First-principles data

Task: estimate the hybrid DFT (HSE06) result for LuNiAl2 [Cmcm] (r2SCAN structure, axes a < c < b).
Answer: areal ballistic conductance for transport normal to the (001) plane 0.338 ×10¹⁵ S/m², areal ballistic conductance for transport normal to the (100) plane 0.551 ×10¹⁵ S/m², areal ballistic conductance for transport normal to the (010) plane 0.374 ×10¹⁵ S/m², areal ballistic conductance for transport normal to the (110) plane 0.546 ×10¹⁵ S/m², areal ballistic conductance for transport normal to the (101) plane 0.504 ×10¹⁵ S/m² and areal ballistic conductance for transport normal to the (011) plane 0.390 ×10¹⁵ S/m²

Task: estimate the hybrid DFT (HSE06) result for tetragonal BaPd$_2$As$_2$ [I4/mmm] (at the r2SCAN equilibrium geometry).
Answer: areal ballistic conductance for transport normal to the (001) plane 0.219 ×10¹⁵ S/m², areal ballistic conductance for transport normal to the (100) plane 0.448 ×10¹⁵ S/m², areal ballistic conductance for transport normal to the (110) plane 0.479 ×10¹⁵ S/m², areal ballistic conductance for transport normal to the (101) plane 0.448 ×10¹⁵ S/m² and areal ballistic conductance for transport normal to the (111) plane 0.479 ×10¹⁵ S/m²

Task: estimate the DFT (r2SCAN) result for orthorhombic Mo$_2$Ni$_6$P$_3$ [Pmmn] (geometry optimized at the r²SCAN level, axis convention a < c < b).
Answer: areal ballistic conductance for transport normal to the (111) plane 0.383 ×10¹⁵ S/m²

Q: What does TASK give for CrB-type yttrium monosilicide [Cmcm] (remark: not checked against measurements)?
A: The areal ballistic conductance for transport normal to the (111) plane is 0.508 ×10¹⁵ S/m² and the ⟨G/A⟩ in the ballistic limit, averaged over all plane normals is 0.412 ×10¹⁵ S/m².

Task: estimate the r2SCAN + SOC result for ZrNiAl-type YPdAl (at the r2SCAN equilibrium geometry).
Answer: areal ballistic conductance for transport normal to the (0001) plane 0.725 ×10¹⁵ S/m², areal ballistic conductance for transport normal to the (10$\bar{1}$0) plane 0.403 ×10¹⁵ S/m², areal ballistic conductance for transport normal to the (11$\bar{2}$0) plane 0.408 ×10¹⁵ S/m² and areal ballistic conductance for transport normal to the (10$\bar{1}$1) plane 0.690 ×10¹⁵ S/m²

Q: What does LAK give for B2 ScAl [Pm$\bar{3}$m] (at the r2SCAN equilibrium geometry)?
A: The areal ballistic conductance for transport normal to the (001) plane is 0.369 ×10¹⁵ S/m², the areal ballistic conductance for transport normal to the (110) plane is 0.376 ×10¹⁵ S/m² and the areal ballistic conductance for transport normal to the (111) plane is 0.370 ×10¹⁵ S/m².

Q: What does LAK give for ullmannite-type NiSbSe (at the r2SCAN equilibrium geometry)?
A: The areal ballistic conductance for transport normal to the (001) plane is 0.332 ×10¹⁵ S/m², the areal ballistic conductance for transport normal to the (110) plane is 0.305 ×10¹⁵ S/m² and the areal ballistic conductance for transport normal to the (111) plane is 0.311 ×10¹⁵ S/m².

Q: What does DFT (PBEsol) give for tetragonal KNb$_4$O$_5$F [P4/mmm] (at the r2SCAN equilibrium geometry)?
A: The areal ballistic conductance for transport normal to the (001) plane is 0.0957 ×10¹⁵ S/m², the areal ballistic conductance for transport normal to the (100) plane is 0.306 ×10¹⁵ S/m², the areal ballistic conductance for transport normal to the (110) plane is 0.275 ×10¹⁵ S/m², the areal ballistic conductance for transport normal to the (101) plane is 0.276 ×10¹⁵ S/m² and the areal ballistic conductance for transport normal to the (111) plane is 0.266 ×10¹⁵ S/m².

Task: estimate the DFT (PBEsol) result for cubic LaOs$_4$As$_{12}$ [Im$\bar{3}$] (at the r2SCAN equilibrium geometry).
Answer: areal ballistic conductance for transport normal to the (001) plane 0.237 ×10¹⁵ S/m², areal ballistic conductance for transport normal to the (110) plane 0.242 ×10¹⁵ S/m² and areal ballistic conductance for transport normal to the (111) plane 0.252 ×10¹⁵ S/m²

Task: estimate the DFT (r2SCAN) result for Cu2TiAl [Fm-3m] (remark: not checked against measurements).
Answer: areal ballistic conductance for transport normal to the (001) plane 0.604 ×10¹⁵ S/m², areal ballistic conductance for transport normal to the (110) plane 0.645 ×10¹⁵ S/m², areal ballistic conductance for transport normal to the (111) plane 0.690 ×10¹⁵ S/m² and ⟨G/A⟩ in the ballistic limit, averaged over all plane normals 0.653 ×10¹⁵ S/m²

Task: estimate the DFT (PBEsol) result for orthorhombic Lu$_6$Ni$_2$Ga [Immm] (structure optimized with r2SCAN, axes chosen so that c > b > a).
Answer: areal ballistic conductance for transport normal to the (111) plane 0.249 ×10¹⁵ S/m²

Q: What does DFT (PBEsol) give for Cu3Au-type VIr$_3$ (remark: not checked against measurements)?
A: The areal ballistic conductance for transport normal to the (001) plane is 0.748 ×10¹⁵ S/m², the areal ballistic conductance for transport normal to the (110) plane is 0.724 ×10¹⁵ S/m², the areal ballistic conductance for transport normal to the (111) plane is 0.738 ×10¹⁵ S/m² and the ⟨G/A⟩ in the ballistic limit, averaged over all plane normals is 0.734 ×10¹⁵ S/m².